Simulation summary

## Ru(CO)2* → Ru(CO)* + CO* on Ru(0001) precovered with 3.9 N atoms/nm², 1.02 nm² cell
optB88-vdW//rev-vdW-DF2 results
remark: this method puts whole depositions too far uphill; the search may have missed a lower arrangement of the layer
reaction energy E_rxn, non-interacting separate adsorbates: 0.24 eV

## amorphous SiO2 with 4.1 OH per 100 Å² of surface, reaction O-H* + Ru(cymene)(chd) → O-Ru(chd)(cymene·H)* (Ru(cymene)(chd) = (1,3-cyclohexadiene)(p-cymene)ruthenium) at a full inhibitor layer of bis(dimethylamino)dimethylsilane (bound by SiMe2(NMe2)2 + H* → SiC4H12N* + C2H7N; 2.1 per nm²), 1.45 nm² cell, gas at 10 Pa
transition-state theory on rev-vdW-DF2//r2SCAN+rVV10 results
remark: not checked against measurements; from a constrained structure, not a true saddle; one patch of a glass that a learned potential made; the slab has a lower form; with estimated vibrations
log10 k_fwd (k_fwd in s⁻¹, adsorbed reactant) at 250 °C: -7.6

## AlN (aluminum nitride), point defect Zn_i, charge +2
DFT (PBEsol) results
shortest Zn–N interatomic distance: 1.88 Å
radial force constant of the shortest Zn–N pair: 12.4 eV/Å²
d(Zn–N) for the 2nd–3rd nearest N atoms: 2.20 Å
bond-stretching force constant between zinc and each of its 2nd to 3rd closest nitrogen atoms: 0.9 eV/Å²
d(Zn–N) for the 4th–5th nearest N atoms: 2.25 Å
k_stretch(Zn–N) for the 4th–5th nearest N: 0.3 eV/Å²

## rock salt AlN with Ca on 16.7% of the cation sites and Ta on 8.33% of the cation sites, stress-free, one quasi-random Al36Ca8Ta4N48 cell
HSE06 on r2SCAN+rVV10 geometries results
remark: this method missed its lab check
calculated electronic band gap (counting any defect levels): 2.5 eV

## gas-phase ion-pair formation e⁻ + OiPr → Me2CO⁺ + H⁻ + e⁻, parent molecule: isopropoxyl radical
r2SCAN-D4//ωB97X-D3(BJ) results
remark: not checked against measurements
thermochemical onset at 0 K: 9.21 eV

## the gas-phase reaction Hf(iPr)4 → HfH(iPr)3 + propene
ωB97M(2)//PBE0-D3(BJ) results
remark: not checked against measurements; the saddle lies below the separated products
ΔH‡_298K for a single step: 108.0 kJ/mol

## surface-bound MoBr on silicon-terminated tetragonal MoSi2(112)
RPBE//rev-vdW-DF2 results
remark: the same calculation in rev-vdW-DF2 missed its lab check
energy of formation from Mo(s), HBr(g) and H2(g): -1.50 eV

## InCl3 adsorption on Si(100)-2×1 with a single H on each atom of every dimer, coverage 0.85 per nm², intact
HSE06-D3//r2SCAN+rVV10 results
remark: not checked against measurements; counts from the monomer, though the vapour can be largely dimers; at best metastable, as a reacted form is lower in r2SCAN+rVV10
electronic adsorption energy ΔE_ads, exothermic negative: -0.89 eV

## normal spinel magnesium aluminate, point defect As_i, with the pure elements as reservoirs
rev-vdW-DF2 with HSE06 band edges results
remark: a lower state may be missing; an unsure finite-size correction; not checked against measurements
formation energy (EF = Eg/2): 8.15 eV
defect charge state q (EF at midgap): 3 e

## atomic H on the ferromagnetic Co(0001) surface, 2.1 H atoms/nm², most stable site
rev-vdW-DF2 results
lowest of the three vibrational frequencies of H (host atoms fixed): 861 cm⁻¹
frequency ν of the second stiffest of the three localized H modes with the host held fixed: 868 cm⁻¹
H local vibrational mode (LVM) frequency, highest of three, host frozen: 1133 cm⁻¹

## V_O in a-In-Ga-Zn-O (In:Ga:Zn = 1:3:2), 168-atom sample no. 1
DFT (r2SCAN) results
remark: a learned potential made the glass; not checked against measurements; corrected for the glass's own relaxation
macroscopic migration barrier, highest saddle on the easiest long-range path minus deepest-site energy, q = +2: 1.56 eV

## ZnInGaO4 (indium gallium zinc oxide) (R3m), point defect W_In
DD-RSH-CAM results
remark: spin-orbit coupling matters here, and is left out; less sure for a partly filled d or f shell; the host's gap may be too wide
ε(2+/3+) − Ev: 2.85 eV
Ec − ε(2+/3+): 1.62 eV
ε(+/2+) − Ev: 3.59 eV
Ec − ε(+/2+): 0.87 eV

## gas-phase dissociative ionization e⁻ + SiPhCl2 → SiCl2 + Ph⁺ + 2 e⁻
B2GP-PLYP-D3(BJ)//ωB97X-D3(BJ) results
remark: not checked against measurements
thermochemical onset at 0 K: 10.74 eV

## amorphous Ta2O5 surface with 4.7 OH groups per nm² after Ru(tmm)(CO)3 reacts with O-H* to form O-Ru(CO)3(tmm·H)*, reaction Ru(CO)3(tmm·H)* + H2 → RuH(CO)3(tmm·H)* + H* (with that H on an atom that held the fragment, and then RuC7H8O3 leaves to the gas), 1.27 nm² cell
rev-vdW-DF2//r2SCAN+rVV10 results
remark: not checked against measurements; one patch of a glass that a learned potential made; the slab has a lower form
activation energy Ea referenced to the adsorbed state: 1.06 eV
ΔETS (vs. separated reactants): 0.80 eV
E(adsorbed products) − E(separated reactants): -0.80 eV
reaction energy from the separated reactants to the separated products: 0.13 eV
energy cost of desorbing the volatile by-product: 0.93 eV

## clean, flat (110) facet of CrB-structured LuSi with Si termination, cut with its top layer 0.60 Å above the next (Si) layer, primitive surface cell
DFT (r2SCAN) results
surface interlayer relaxation Δd12/d0 (negative for contraction): -16.1 %

## an isolated pair of neutral P and Mo atoms, lowest electronic state found, relative to the separate atoms
scalar-relativistic ωB97M-V results
remark: not checked against measurements
interaction energy at a separation of 1.8 Å: -1.340 eV
interaction energy at a separation of 2 Å: -2.759 eV

## monoclinic ZrO2 (P21/c), Ru on Zr's site, net spin 1 μB at charge -1 and 0 μB at charge -2
hybrid DFT (HSE06) results
remark: the host also self-traps holes; such energies were too low in their lab check
vertical PL energy, valence band hole captured by the defect at q = -2: 3.06 eV
E_abs for hole photoemission to the valence band from q = -1 (vertical): 4.86 eV

## clean TiN(100), reaction Hthd → thd* + H* (by O-H scission, with the H going to the surface's N; Hthd = 2,2,6,6-tetramethyl-3,5-heptanedione (enol)), 1.78 nm² cell
r2SCAN+rVV10 results
remark: this method missed its lab check on barriers; a structure isn't fully relaxed; the path was followed in a higher electronic state
activation energy Ea referenced to the adsorbed state: 1.07 eV
ΔETS (vs. separated reactants): -1.30 eV

## gas-phase reaction CH3C(O)OH + SiH(NH2)3 → H2 + Si(NH2)3(OC(O)(CH3)), second reactant: a molecular model of a hydride on nitride; surface modeled: silicon nitride
ωB97X-D3(BJ) results
length of the reacting H–O bond in the first reactant: 0.97 Å
first-reactant Mayer bond order for the H–O bond that undergoes reaction: 0.95
length of the reacting Si–H bond in the second reactant: 1.49 Å
Mayer bond order (MBO) of the reactive Si–H bond in the second reactant: 0.95
Hirshfeld atomic charge q(Si) in the second reactant: 0.42 e

## pair of neutral N and Ge atoms in vacuum, lowest electronic state found, spin-unrestricted
scalar-relativistic r2SCAN results
⟨S²⟩(R = 0.125 Å): 0.75
⟨S²⟩(R = 0.15 Å): 0.75
⟨S²⟩(R = 0.2 Å): 0.75
⟨S²⟩(R = 0.25 Å): 0.75
⟨S²⟩(R = 0.3 Å): 0.75
⟨S²⟩(R = 0.35 Å): 0.75

## an isolated pair of neutral Mg and Tl atoms, lowest electronic state found, head-on collision, by centre-of-mass energy
scalar-relativistic Hartree-Fock results
remark: not checked against measurements
minimum approach distance at an energy of 1000 eV: 0.564 Å
minimum approach distance at an energy of 3000 eV: 0.3901 Å

## Mo (bcc) sigma-5 (310)[001] symmetric tilt boundary containing Ti, most stable site, one solute atom per 0.78 nm²
DFT (r2SCAN) results
r_min(Ti–Mo) measured from the solute: 2.65 Å
atoms-in-molecules (AIM) charge of the Ti solute atom: 1.19 e
Voronoi polyhedral volume of the Ti solute atom: 15.7 Å³

## a free-standing (001) film of 4 cation layers cut from polar orthorhombic (Pca21) HfO2, polar axis c, with 1 × (F⁻ added on the positive face and O replaced by F on the negative face) per 26 Å² cell
r2SCAN+rVV10 results
remark: not checked against measurements; the k-mesh can miss a band edge
ionization energy (IE) of the surface toward which the polarization points: 6.34 eV
ionization energy of the negative polar surface: 7.42 eV
E_vac − E_CBM at the positive polar face: 2.41 eV
electron affinity E_vac − EC on the side with negative bound polarization charge: 3.49 eV
calculated electronic band gap (counting any surface states): 3.9 eV

## amorphous In-Ga-Zn oxide (In:Ga:Zn = 2:1:1), O atom (bonded to 2 In and 2 Zn; 3.09 Å from the defect) at an O vacancy holding one H (charge -1; as H on metal; the missing O was bonded to 2 In and 1 Ga; nearest metals In at 1.9 Å, Ga at 2.1 Å, In at 2.3 Å, Zn at 2.7 Å and Zn at 3.2 Å)
LAK on r2SCAN geometries results
remark: such values missed their lab check; a learned potential made the glass; it may ionize in a larger cell; metals trap two of the electrons, and in HSE06 such forms are almost never as stable as charge +1
¹⁷O quadrupole coupling constant (C_Q): -1.21 MHz

## MgZn2-type CsNa2, r2SCAN structure
DFT (PBEsol) results
average carrier speed at the Fermi level: 5.28 ×10⁵ m/s

## PtTl2 (I4/mcm), r2SCAN structure
LAK results
ballistic conductance per unit area across the (001) plane: 0.396 ×10¹⁵ S/m²
ballistic conductance per unit area across the (100) plane: 0.488 ×10¹⁵ S/m²
ballistic conductance per unit area across the (110) plane: 0.466 ×10¹⁵ S/m²
ballistic conductance per unit area across the (101) plane: 0.418 ×10¹⁵ S/m²
ballistic conductance per unit area across the (111) plane: 0.439 ×10¹⁵ S/m²

## β-Ga2O3 (C2/m) with Ge on 8.33% of the Ga sites (3.2×10²¹ cm⁻³), periodic array of neutral dopants, site beside 4 O, at the undoped r2SCAN lattice, site symmetry m, no spin-orbit coupling
LAK on r2SCAN geometries results
remark: the same calculation in HSE06 missed its lab check; another form is close in energy, and other methods may prefer it
electron effective mass from the plasma frequency: 0.566 m_e
unscreened plasma frequency: 2.78 eV

## a free-standing (11-20) film of 7 cation layers cut from α (corundum, R-3c) Ga2O3, indexed on a 5.0 × 5.0 × 13.4 Å cell, bare
r2SCAN+rVV10 results
remark: not checked against measurements
mean cation q_Bader (cation layer 1 from the surface, two-face average): 1.91 e
mean cation q_Bader (cation layer 2 from the surface, two-face average): 1.97 e
mean cation q_Bader (cation layer 3 from the surface, two-face average): 1.98 e
mean cation q_Bader (cation layer 4 from the surface, two-face average): 1.98 e

## Cu (copper) (Fm-3m), B_i–B_i defect pair, 108-site supercell, 3.96 Å apart, sharing 1 host neighbour, each B beside 6 Cu
PBEsol on rescaled r2SCAN geometries results
remark: not checked against measurements; the lone B has another site of nearly the same energy; the interaction reaches far, so further shells and periodic images may matter; may not be converged with the k-mesh
Eb (positive if bound): 0.073 eV

## conversion of adsorbed Al(CH3)2Cl and adsorbed TaCl5 into adsorbed Al(CH3)2Cl2 and adsorbed TaCl4 on Al-terminated Al3Ta(110)
RPBE//rev-vdW-DF2 results
remark: this method puts whole depositions too far uphill; the program warned about an electronic state
reaction energy E_rxn, non-interacting separate adsorbates: -0.94 eV

## clean α-Al2O3(0001), N atom (bonded to 2 H and N, and to Al of the surface) of intact adsorbed N2H4, coverage 0.73 per nm²
r2SCAN ΔSCF on r2SCAN+rVV10 geometries results
binding energy Eb of the nitrogen 1s level with respect to the vacuum level of the surface without adsorbates (calibrated to one measured line): 407.19 eV

## the gas-phase dissociative electron attachment e⁻ + MoCp(allyl)(CO) → MoCp(allyl)⁻ + CO
B2GP-PLYP-D3(BJ)//ωB97X-D3(BJ) results
remark: not checked against measurements; a ground state's spin is unsure
thermochemical onset at 0 K: 1.27 eV